DFT results

Formula & Theory & Remark & Result \\
\hline
orthorhombic Pb3O4(110) deposited on hexagonal Sc2O2S(0001) & r²SCAN+rVV10 & - & work of separation 0.508 J/m²; shortest distance across 2.27 Å; interface dipole -0.547 eV \\
tetragonal Ba2ZnN2(001)/cubic CaSe(100) junction & r²SCAN+rVV10 with HSE06 band edges & - & valence offset (film less substrate) -0.0920 eV; conduction offset (film less substrate) -1.75 eV \\
tetragonal GeO2(110)/orthorhombic BaPbO3(001) junction, coincidence cell 3 & r²SCAN+rVV10 with HSE06 band edges & - & valence offset (film less substrate) -0.645 eV; conduction offset (film less substrate) 2.59 eV \\
hexagonal WN(10-10)/orthorhombic LaAsTe(001) Schottky contact & r²SCAN+rVV10 with HSE06 band edges & this method failed a lab check: a barrier's change between two metals on one substrate & electron barrier 0.188 eV; hole barrier 0.267 eV \\
R-3m Bi(0001) on P-3m1 La2O2S(0001) & r²SCAN+rVV10 with HSE06 band edges & this method failed a lab check: a barrier's change between two metals on one substrate & electron barrier 2.43 eV; hole barrier 1.66 eV \\
Pnma Sr2Si(001) on P21 AsS2(100) & r²SCAN+rVV10 with HSE06 band edges & - & valence offset (film less substrate) 1.07 eV; conduction offset (film less substrate) -0.186 eV \\
SiGe (12.5% Ge)/Ge on a (001) Si substrate & HSE06 with spin–orbit coupling & - & electron barrier from the first layer into the second 0.361 eV; hole barrier from the first layer into the second -0.928 eV; computed first layer's gap 1.02 eV; computed second layer's gap 0.455 eV \\
CuZn(110) on LaAlO3(10−14) (rhombohedral perovskite structure) & r²SCAN+rVV10 & this method failed a lab check: a work of adhesion's change between two substrates & work of separation 0.870 J/m²; work of adhesion (at most twice the metal's surface energy) 0.866 J/m²; contact angle 118 degrees \\
Fm-3m Rb2S(111) on Fm-3m RbCl(100) & r²SCAN+rVV10 & - & work of separation 0.236 J/m²; shortest distance across 3.20 Å; interface dipole -0.847 eV \\
cubic Au(111) deposited on tetragonal ZnSiAs2(110), coincidence cell 2 & r²SCAN+rVV10 & - & shortest distance across 2.37 Å; interface dipole 0.522 eV \\
PbI2/In2Se3-tet vdW heterojunction & HSE06 with r²SCAN's spin-orbit shift & - & computed lower sheet's gap 1.50 eV; computed upper sheet's gap 2.54 eV \\
cubic YN(100)/cubic InP(110) junction & r²SCAN+rVV10 with HSE06 band edges & - & valence offset (film less substrate) -0.198 eV; conduction offset (film less substrate) -0.516 eV \\